DFT (r2SCAN) gives Ag2AuTeSe3Br (No. 8) an excess enthalpy over a mechanical mixture of R3m Ag3TeSe3Br and R3m Au3TeSe3Br of -6.286 meV atom⁻¹.